DFT results

[r2SCAN+D4] I4La4SSe (space group R-3m, #166): formation enthalpy = -1.99 eV per atom
[DD-r2SCANH with spin-orbit coupling] AlBaGaMg2N4 (space group P2/m, #10): bandgap difference (lowest direct − fundamental, DD-r2SCANH) = 0.00 eV
[r²SCAN] CdCu2S6Sr2Ti (space group P21/c, #14): net magnetization = 0.00 Bohr magnetons per atom
[r²SCAN] C5Hf2Nb4Ti (space group P3m1, #156): net magnetization = 0.00 Bohr magnetons per atom
[r²SCAN] Ag5In2O6 (space group P-31m, #162): formation enthalpy = -0.80 eV per atom
[r²SCAN] F18Nb8Pb9S16 (space group P-3, #147): formation enthalpy = -1.88 eV per atom
[r2SCAN+rVV10] As3S4W2 (space group P312, #149): computed min. direct gap = 1.59 eV
[r²SCAN] orthorhombic N4Zr3: formation enthalpy = -1.74 eV per atom
[r²SCAN] C3IrTa4 (space group P63/mmc, #194): crystallographic density Dx = 15.78 g/cm³, crystal binding energy relative to isolated atoms = 8.33 eV per atom, electronic density of states at the Fermi level N(EF) = 0.388 per eV per atom
[vdW-DF-cx] Bi2Se2S (space group Pnma): mean atomic volume = 26.6 Å³/atom
[r²SCAN] Co10Ni3Si30 (space group R-3m, #166): formation enthalpy = -0.35 eV per atom
[a search for surface states (r2SCAN)] Al4Ge3O12 (space group P21212, #18), face: (0 0 1): computed surface band gap = 3.98 eV